Calculated properties

Within DD-PBE0 on HSE06 geometries, substitutional Ag on the Ti site in rutile TiO2 (P42/mnm, No. 136) (charge -2, spin 1/2, about C2h symmetry, nucleus: Ti with 6 O at 1.87 to 2.05 Å, 3.49 Å from the atom with the most spin, mean of 2 alike) (remark: hardly checked against measurements for such a metal) is found to have an A_iso(⁴⁷Ti) of -0.10 MHz and a dipolar hyperfine constant T for ⁴⁷Ti (A∥ = a_iso + 2T) of -0.44 MHz. The Sr–Ti complex (Sr_Hf–Ti_Hf) in monoclinic HfO2 (P21/c, No. 14) (charge -1, spin 1/2, about C1 symmetry, nucleus: Ti with 6 O at 1.84 to 2.17 Å, part of the defect, 2.85 Å from the atom with the most spin) was studied in DD-PBE0 on HSE06 geometries (remark: transition-metal guests' couplings missed their lab check; this charge is never the stable one), where its A_iso(⁴⁷Ti) equals 2.15 MHz and its dipolar hyperfine constant T for ⁴⁷Ti (A∥ = a_iso + 2T) equals -0.17 MHz. Vanadium (V, which isn't a vacancy) on Ti's site in tetragonal SrTiO3 (I4/mcm) (charge 0, spin 1/2, about C1 symmetry, nucleus: Ti with 6 O at 1.87 to 2.05 Å, 3.87 Å from the atom with the most spin, mean of 2 alike) was studied in hybrid DFT (HSE06) (remark: hardly checked against measurements for such a metal; some of the distortion may be the host's own), where its A_iso(⁴⁷Ti) equals 1.07 MHz and its dipolar hyperfine constant T for ⁴⁷Ti (A∥ = a_iso + 2T) equals 0.11 MHz.